Simulation summary

Q: What does PBEsol give for TiSiO4 (I-4)?
A: The formation energy from the elements is -2.96 eV per atom.